First-principles data

A 2D form of LiSbBr4 was studied in DFT-HSE06, where its electron affinity equals 4.3 eV. Within DFT-r2SCAN, a 2D form of gallium monotelluride is found to have an electron affinity of 3.7 eV. A sheet of Hf2SSe3 (+6% biaxial strain in its plane) was studied in DFT-PBE, where its electron affinity equals 4.9 eV. Within DFT (LDA), a sheet of Si2AsP (remark: doubtful) is found to have an electron affinity of 4.2 eV. Within DFT-PBEsol, a 2D form of Tl4O3 is found to have an electron affinity of 3.6 eV. A 2D form of SnPtS4 was studied in DFT-r2SCAN, where its electron affinity equals 5.0 eV. A sheet of SnGeSe4 (-2.4% biaxial strain in its plane) was studied in DFT-PBEsol, where its electron affinity equals 5.4 eV. Within DFT-HSE06, a 2D form of HfSSe (remark: doubtful) is found to have an electron affinity of 4.8 eV. A 2D form of CrMoO6 (-1% in-plane biaxial strain) was studied in DFT-HSE06 (remark: doubtful), where its electron affinity equals 7.3 eV. Within DFT-r2SCAN, a sheet of PbSnO2 (-1.5% uniaxial strain along a shortest lattice vector) (remark: doubtful) is found to have an electron affinity of 3.1 eV. Within DFT-PBE, a sheet of BiSb3Se2Te4 (+1.6% uniaxial strain in its plane, at right angles to a shortest lattice vector) is found to have an electron affinity of 4.4 eV. Within DFT-PBEsol, a sheet of SrBrI (remark: doubtful) is found to have an electron affinity of 2.3 eV. Within DFT-HSE06, a sheet of Hf6S10TeSe (+1% biaxial strain in its plane) is found to have an electron affinity of 4.8 eV. A 2D form of In2SeS (-1.5% in-plane biaxial strain) was studied in DFT-PBEsol (remark: doubtful), where its electron affinity equals 4.3 eV. Within revPBE, a 2D form of WMoS4 (uniaxial Δa/a_0 = +2% at fixed transverse dimensions, with a the shortest lattice vector) is found to have an electron affinity of 4.1 eV. A 2D form of chromium thiobromide was studied in DFT-PBE, where its electron affinity equals 5.1 eV. A 2D form of silicon monophosphide (+2% in-plane biaxial strain) was studied in HSE06@PBE, where its electron affinity equals 3.8 eV. Within DFT-r2SCAN, a 2D form of tin(II) oxide is found to have an electron affinity of 2.3 eV. Within DFT (LDA), a 2D form of Hf3Se5Te (uniaxial Δa/a_0 = +1.6% at fixed transverse dimensions, with a the shortest lattice vector) is found to have an electron affinity of 5.2 eV. Within DFT-PBE, a sheet of HfZrSiGeTe8 (+2% uniaxial strain along a shortest lattice vector) is found to have an electron affinity of 4.0 eV. Within DFT-PBEsol, a 2D form of GeBi2Te4 (+3% in-plane biaxial strain) (remark: doubtful) is found to have an electron affinity of 5.4 eV. A sheet of BiSbTe3 (+3% biaxial strain in its plane) was studied in WC, where its electron affinity equals 4.7 eV. A 2D form of GeBiSbTe4 was studied in DFT-r2SCAN (remark: doubtful), where its electron affinity equals 4.0 eV. A 2D form of ScSbSeTe2 was studied in DFT-r2SCAN (remark: doubtful), where its electron affinity equals 4.1 eV. A sheet of W3S4Se2 was studied in DFT-HSE06 (remark: doubtful), where its electron affinity equals 3.4 eV. A 2D form of MoSeTe (-1.5% uniaxial strain along the shortest lattice vector) was studied in HSE06@PBE (remark: doubtful), where its electron affinity equals 3.1 eV. Within DFT-HSE06, a 2D form of SnGeSb4Te8 (uniaxial strain ε_yy = -1.6%, y in-plane and ⊥ shortest lattice vector) (remark: doubtful) is found to have an electron affinity of 4.9 eV. Within DFT-PBE, a 2D form of SnPt2S6 is found to have an electron affinity of 4.7 eV. Within PBE+D4, a 2D form of Tl3Ga3S2Se4 is found to have an electron affinity of 4.6 eV. Within rSCAN, a 2D form of Bi3SbSe6 (uniaxial strain ε_yy = +2%, y in-plane and ⊥ shortest lattice vector) (remark: doubtful) is found to have an electron affinity of 5.1 eV. Within HSE06@PBE, a 2D form of AgNbCl6 (with the lattice vectors of NaNbCl6) is found to have an electron affinity of 4.7 eV. Within DFT-PBEsol, a 2D form of Hf2TiS6 (+0.5% in-plane biaxial strain) is found to have an electron affinity of 5.6 eV.